Q: What does r2SCAN meta-GGA give for Ti2Ru3RhAl2 in P4/mmm, No. 123?
A: The average DOS within approximately ±0.2 eV of the Fermi level is 0.293 states/eV per atom.

Task: estimate the r²SCAN+SOC result for MoIrAl in Imma, No. 74.
Answer: average DOS within approximately ±0.2 eV of the Fermi level 0.680 states/eV per atom